First-principles data

Mn3SnGe2 in P6/mmm, In substituting for Ge, 1 in 12 by AM05 → density of states within about 0.4 eV of the Fermi level 0.640 states/eV per atom, spin polarisation near the Fermi level -14.11 %, net spin moment of the cell 35.94 μB, largest spin moment on one atom 2.195 μB